Simulation summary

## TiMo<sub>2</sub>Si<sub>2</sub>C<sub>5</sub> (R3m), substitutional Ta impurity at the Ti site, substituted fraction x = 1/4
hybrid DFT (HSE06) results
density of states within about 0.4 eV of the Fermi level: 0.289 states/eV per atom

## C15 TaCo<sub>2</sub>, substitutional La impurity at the Ta site, substituted fraction x = 1/8
BLYP results
density of states within about 0.4 eV of the Fermi level: 1.454 states/eV per atom
spin polarisation near the Fermi level: -2.48 %
net spin moment of the cell: 0.914 μB
largest spin moment on one atom: 0.072 μB

## PtCuAl6 (P4/mmm), In substituting for Al (site 1 of 3), 1 in 24
DFT (r2SCAN) results
density of states within about 0.4 eV of the Fermi level: 0.339 states/eV per atom

## CaAuBi (R-3m), neutral Bi vacancy, 24-atom cell
DFT (r2SCAN) results
density of states within about 0.4 eV of the Fermi level: 0.176 states/eV per atom

## strontium palladium indium germanide (Sr<sub>2</sub>Pd<sub>3</sub>InGe<sub>4</sub>) (C222), substitutional Al impurity at the Ge site (site 2 of 3), substituted fraction x = 1/12
hybrid DFT (HSE06) results
density of states within about 0.4 eV of the Fermi level: 0.347 states/eV per atom

## Mg-Cd-Ga compound MgCd<sub>2</sub>Ga (Cmcm)
DFT (r2SCAN) results
remark: doubtful: it relaxed to a cell whose proportions differ from the given one's by over 8%
density of states within about 0.4 eV of the Fermi level: 0.252 states/eV per atom
energy of mixing from Mg3Ga and Cd3Ga in the Cmcm structure: -39.38 meV/atom

## Ti2VCN2 (I4/mmm), neutral V vacancy, 30-atom cell
DFT-PBEsol results
density of states within about 0.4 eV of the Fermi level: 0.307 states/eV per atom

## hafnium zirconium tantalum nitride (Hf<sub>3</sub>Zr<sub>4</sub>TaN<sub>8</sub>) (R-3m), substitutional Na impurity at the Zr site (site 1 of 2), substituted fraction x = 1/8
DFT (r2SCAN) results
density of states within about 0.4 eV of the Fermi level: 0.280 states/eV per atom

## HfVS<sub>2</sub>Se<sub>2</sub> (Cm)
r²SCAN+D3(BJ) results
density of states within about 0.4 eV of the Fermi level: 0.389 states/eV per atom
spin polarisation near the Fermi level: 73.65 %
largest spin moment on one atom: 1.338 μB

## Hf-Rh-In compound Hf<sub>3</sub>Rh<sub>2</sub>In<sub>3</sub> (P-62m), substitutional Fe impurity at the Rh site, substituted fraction x = 1/6
vdW-DF-cx results
density of states within about 0.4 eV of the Fermi level: 0.486 states/eV per atom

## scandium zinc nitride (Sc<sub>2</sub>ZnN) (Cmcm)
DFT-PBEsol results
density of states within about 0.4 eV of the Fermi level: 0.507 states/eV per atom

## Sc<sub>5</sub>Sb<sub>4</sub>Bi (Immm)
HISS results
density of states within about 0.4 eV of the Fermi level: 0.105 states/eV per atom